- Ga1 N1, Sc incorporated on the Ga sublattice next to Ca incorporated on the Ga sublattice, charge 0, spin 1/2, about C1 symmetry, nucleus: Ga with 4 N at 1.92 to 1.96 Å, 1.96 Å from the atom with the most spin, the lower in isotropic coupling's size of 2 such: PBEsol on HSE06 geometries (remark: the isotropic part lacks core polarization) gallium-69 contact hyperfine constant -56.0 MHz, axial hyperfine coupling constant b of ⁶⁹Ga (with A∥ = a + 2b) 2.36 MHz
- monoclinic Ga<sub>2</sub>O<sub>3</sub>, Li interstitial next to Li incorporated on the Ga sublattice, charge 0, spin 1/2, on the Ga site with 4 O at a mean 1.84 Å, about C1 symmetry, nucleus: Ga with 4 O at 1.82 to 1.87 Å, 3.26 Å from the atom with the most spin: hybrid DFT (HSE06) (remark: a lower, rearranged state exists; the isotropic part lacks core polarization) gallium-69 contact hyperfine constant -16.6 MHz, axial hyperfine coupling constant b of ⁶⁹Ga (with A∥ = a + 2b) 0.48 MHz